First-principles data

compound & symmetry & case & theory & remark & result \\
\hline
bare (110) face of tungsten & - & reaction MoCl5 → MoCl4* + Cl* at a full inhibitor layer of 3-hexyne (bound by hexyne → C6H9* + ½ H2; 3.4 per nm²), cell footprint 1.48 nm², gas pressure set to 10 Pa & transition-state theory on r2SCAN+rVV10 & not checked against measurements; each molecule is taken to wait as the bound ion; from a constrained structure, not a true saddle; the inhibitors move aside, over an unknown barrier; the top may be a constrained point on the way into the layer; with estimated vibrations & log10 of the reverse rate constant in s⁻¹ at 400 °C 10.2 \\
an isolated pair of neutral Zn and Ag atoms & - & lowest electronic state found, relative to the separate atoms & scalar-relativistic PBE0 & not checked against measurements & pair interaction energy at an interatomic distance of 0.7 Å 637.5 eV; pair interaction energy at an interatomic distance of 0.8 Å 388.1 eV; pair interaction energy at an interatomic distance of 0.9 Å 244.5 eV; pair interaction energy at an interatomic distance of 1 Å 156.6 eV; pair interaction energy at an interatomic distance of 1.1 Å 100.9 eV; pair interaction energy at an interatomic distance of 1.2 Å 63.96 eV \\
a 3-layer stack of InSe in AbbA CaaC AbbA stacking & - & sites lettered from the bottom, anions in capitals, doped by two symmetric gates, carriers at 300 K, atoms held fixed & rev-vdW-DF2 & not checked against measurements & layer-resolved carrier fraction (layer 1 from the bottom, n_e = 1×10¹³ cm⁻²) 0.33; layer-resolved carrier fraction (layer 2 from the bottom, n_e = 1×10¹³ cm⁻²) 0.35; layer-resolved carrier fraction (layer 3 from the bottom, n_e = 1×10¹³ cm⁻²) 0.33; layer-resolved carrier fraction (layer 1 from the bottom, n_e = 3×10¹³ cm⁻²) 0.33; layer-resolved carrier fraction (layer 2 from the bottom, n_e = 3×10¹³ cm⁻²) 0.34; layer-resolved carrier fraction (layer 3 from the bottom, n_e = 3×10¹³ cm⁻²) 0.33 \\
NiSi & Pnma & MnP-type structure, axes b < a < c, in shear on (010) along [100], other stresses relaxed & DFT (PBEsol) & not well converged with the k-mesh, so an early peak may not be real & true shear stress at a shear strain of 1.4% 1.95 GPa; true shear stress at a shear strain of 3.5% 4.82 GPa; true shear stress at a shear strain of 7% 9.27 GPa; true shear stress at a shear strain of 10.5% 12.9 GPa; true shear stress at a shear strain of 12.2% 14.2 GPa; true shear stress at a shear strain of 14% 14.9 GPa \\
clean a-InGaZnO₄ & - & etch step CHF3(g) → CHF2 (on 1 O) + F (on 1 Ga) (CHF3 breaking its C-F bond), 1.16 nm^2 surface supercell & rev-vdW-DF2//r2SCAN+rVV10 & not checked against measurements; one patch of a glass that a learned potential made & adsorption energy E_ads prior to reaction, with negative values for exothermic adsorption -0.54 eV; reaction energy relative to the separated reactants -1.66 eV \\
unmodified β-Ga₂O₃(010) surface & - & ligand transfer O* + NbF5 → O-NbF4* + F*, which hands F to a top Ga atom (originally bonded to 3 O), 1.37 nm^2 surface supercell & RPBE//r2SCAN+rVV10 & not checked against measurements; other bonds change too; the surface is metastable, as it has a lower form & product energy relative to the isolated reactants, at the most favourable site found -3.01 eV \\
TS3 (Si–N hydrolysis assisted by H₃PO₄, Si nitride model cluster SiF₃-NHSiH₃, aqueous phase) & - & 3 further explicit waters, etchant at 1 mol/L, associative path; at this point: Si-O forms & B3LYP-D4/C-PCM & - & Si(central)–N(leaving) bond length 1.921 Å; imaginary frequency magnitude 84 cm-1; forming Si–O bond distance 2.874 Å; angle of the bond being formed to the leaving-group bond 91 degrees \\
third transition state in the aqueous cleavage of the Si-O bond of Si(OH)2-O in the ring Si(OH)2O(Si(OH)2O)2 (a cluster model of strained SiO2) by HF with H3O⁺ & - & 3 further explicit waters, etchant at 1 mol/L, its parts already together, associative path; at this point: Si-O breaks & B3LYP-D4/C-PCM & - & Si(central)–O(leaving) bond length 2.200 Å; imaginary frequency magnitude 107 cm-1 \\
the sixth transition state in the aqueous cleavage of the Si-N bond of Si(NH2)3-NHSiF3 (a cluster model of silicon nitride) by HF with H3O⁺ & - & 3 further explicit waters, etchant at 1 mol/L, its parts already together, associative path; at this point: Si-N breaks & B3LYP-D4/C-PCM & - & Si(central)–N(leaving) bond length 2.499 Å; imaginary frequency magnitude 83 cm-1 \\
adlayer of TaCp on N-terminated ε-TaN(10-11) & - & cell cross-section 1.96 nm^2 & r2SCAN+rVV10//rev-vdW-DF2 & not checked against measurements & mean formation energy per adsorbate at 0.5 per nm², against Ta(s), CH₄(g) and H₂(g) 4.48 eV; mean formation energy per adsorbate at 1.0 per nm², against Ta(s), CH₄(g) and H₂(g) 4.45 eV; mean formation energy per adsorbate at 1.5 per nm², against Ta(s), CH₄(g) and H₂(g) 4.49 eV; mean formation energy per adsorbate at 2.0 per nm², against Ta(s), CH₄(g) and H₂(g) 4.45 eV; mean formation energy per adsorbate at 2.6 per nm², against Ta(s), CH₄(g) and H₂(g) 4.51 eV; mean formation energy per adsorbate at 3.1 per nm², against Ta(s), CH₄(g) and H₂(g) 4.51 eV \\
e + IrCl(CO)₃ → CO + IrCl(CO)₂+ + 2e (dissociative ionization, gas phase) & - & - & r2SCAN-D4//ωB97X-D3(BJ) & not checked against measurements & thermochemical threshold E_th(0 K) 10.99 eV \\
dimethylaluminium chloride adsorbed on adsorbate-free Mo(110) & - & non-dissociative adsorption, θ = 0.89 nm⁻² & r2SCAN+rVV10 & at best metastable, as a reacted form is lower in r2SCAN+rVV10; some Bader basins are ill defined & Q_Bader(adsorbate), net -0.32 e \\
first transition state in the aqueous oxidation of the Si-H bond of Si(OH)3-H by peracetic acid & - & 3 further explicit waters, etchant at 1 mol/L, multistep oxidation; at this point: Si-O forms and H transfer & ωB97M-V/SMD//B3LYP-D4 & - & Si–H(leaving group) Wiberg bond index 0.82; q_IAO(central Si) 1.64 e; IAO charge on the leaving H -0.23 e; Si-O WBO (bond being formed) 0.28 \\
gaseous IrO2F & - & name: fluorodioxoiridium & binary-encounter-Bethe (BEB) theory on Hartree-Fock orbitals with an ωB97M-V threshold & not checked against measurements; its ionization threshold is unsure; Hartree-Fock's electronic state may differ from DFT's & total electron ionization cross section at 12 eV 0.0632 Å²; total electron ionization cross section at 15 eV 0.396 Å²; total electron ionization cross section at 20 eV 1.48 Å²; total electron ionization cross section at 30 eV 3.89 Å²; total electron ionization cross section at 50 eV 6.33 Å²; total electron ionization cross section at 70 eV 7.26 Å² \\
pristine p(2×2)-reconstructed Si(100) with buckled dimers & - & S atom (in F3S; bonded to 3 F, and to Si of the surface) of reacted SF6 (split into F3S (on Si) and 3 × F (on Si)), coverage = 0.85/nm2 & r2SCAN on r2SCAN+rVV10 geometries & other products may be lower; less sure, as electrons probably drifted into a level that the hole pulls down & net Bader charge of the core-ionized sulfur atom, core-hole charge included 1.02 e; core-hole-induced increase in the adsorbate's Bader electron count (overestimates CT) 0.54 \\
ZnO(101̄0)-supported Rh_5 (clean surface, wurtzite phase) & - & putative global minimum, unreacted with the surface & r2SCAN+rVV10 & this method missed its lab check & binding energy per atom relative to isolated adatoms (positive = bound) 1.45 eV; E_detach (one atom to an isolated adatom) 2.15 eV; formation energy per atom with respect to bulk metal 2.00 eV; E_bind per atom, free-atom reference (positive = stable) 3.79 eV \\